Formula; Space group; System; Method; Computed VBM–CBM gap [eV]
Ta2CN; P-6m2; (11-20) surface, 7.4 Å film; DFT (LDA); 0.00
Zn2Rh2Y; P4/mbm; (100) surface, 18.0 Å film; hybrid DFT (HSE06); 0.00
Ti2Pt2In; P4/mbm; (100) surface, 7.4 Å film; DFT (r2SCAN); 0.00
SnHgAg2S3Te; Cm; (010) surface, 16.3 Å film; hybrid DFT (HSE06); 1.50
WMo4Si3; I4/mcm; -; DFT-PBEsol; 0.00
Al5TaTi4; P4/mmm; (101) surface, 8.3 Å film; MS-PBEl; 0.00
Zr3TiV6Ir2; R3m; -; BEEF-vdW; 0.00
NiPtFe; C2; (001) surface, 10.6 Å film; hybrid DFT (HSE06); 0.00
Au2LaCa2; P4/mbm; -; r²SCAN+SOC; 0.00
double perovskite Ba2NaO6I; -; -; hybrid DFT (HSE06); 4.58
TiTe4; -; film, in (110) orientation,, about 14 Å thick, with S for the outermost Te; DFT (r2SCAN); 0.00
MoNi3; Pmmn; -; DFT-PBEsol; 0.00